DFT results

With r2SCAN, we obtain for a (111)-oriented surface of CsCl-type MgPd an E_surf of 1.41 J m⁻².
With r2SCAN, we obtain for AgHf/amorphous Al2O3 (remark: a learned potential made the glass) a work function of the separated electrode of 3.78 eV and a rigid work of separation of 1.55 J m⁻².
Calculations on CsK2LuNb2O8 in P-3 with r2SCAN yield a ΔEf of -2.85 eV atom⁻¹.
Calculations on the TeO2/GeS vdW heterojunction with HSE06 with r2SCAN's spin-orbit shift yield a calculated band gap Eg of GeS of 2.38 eV and a calculated band gap Eg of TeO2 of 3.67 eV.